* HfPdGeSi (Pmn2_1): DFT (PBEsol) softest optical mode frequency at q = 0 (negative if unstable) 76.34 cm-1
* Cs2SeN2 (R-3m): BEEF-vdW (remark: without LO-TO splitting) highest-frequency Γ mode without LO–TO splitting 2258 cm-1
* Ba2VO4 (I4/mmm), (100)-plane biaxial strain: +3%, cell clamped out of plane: DFT (PBEsol) (remark: without LO-TO splitting) highest-frequency Γ mode without LO–TO splitting 482 cm-1
* Hf3CO2 (Immm), +2% biaxial strain parallel to (001): CHGNet 0.3.0 (machine-learned potential) ΔE vs. the undeformed cell 7.507 meV/atom, mean in-plane stress σ∥ (positive = tensile) 5.063 GPa
* Ba2SrCu6Ga3 (C2/m): rMS-RPBEl theoretical band gap 0.00 eV
* Al7P4Sb3 (R3m): r2SCAN meta-GGA (remark: without LO-TO splitting) highest-frequency Γ mode without LO–TO splitting 457 cm-1
* Mg4BiSbAs2O12 (Amm2): DFT (PBEsol) atomic volume 13.0 Å³/atom
* CaLiAs (I4/mmm): DFT (PBEsol) (remark: without LO-TO splitting) highest-frequency Γ mode without LO–TO splitting 361 cm-1
* rhombohedral Al4C3 (R-3m), -0.75% biaxial strain in the (11-20) plane: PBEsol on HSE06 bands + SOC one-third of the trace of the electron mobility tensor at 300 K 251.7 cm²/Vs, μn (∥ strain plane, avg., 300 K) 130.8 cm²/Vs, electron mobility μ⊥ (perpendicular to the strained plane, T = 300 K) 493.5 cm²/Vs, Tr(μh)/3 at T = 300 K 43.73 cm²/Vs, in-plane averaged hole mobility μh (strained plane, T = 300 K) 51.54 cm²/Vs, μh,⊥ (⊥ to strained plane, T = 300 K) 28.12 cm²/Vs
* GaPbIO6 (P312), +1% biaxial strain parallel to (0001): r2SCAN meta-GGA lattice constant a 5.205 angstrom, c 5.381 angstrom, crystallographic density Dx 6.573 g/cm^3, ⟨dNN⟩ 1.981 angstrom, min. Ga–1NN distance 1.997 angstrom, maximum first-shell Ga–neighbour separation r_max 1.997 angstrom
* KPbSb (P63mc): DFT-LDA enthalpy of formation -0.35 eV atom⁻¹
* MgHfRuPt (F-43m): PET-MAD-S 1.6 (machine-learned potential) bulk modulus B 157 GPa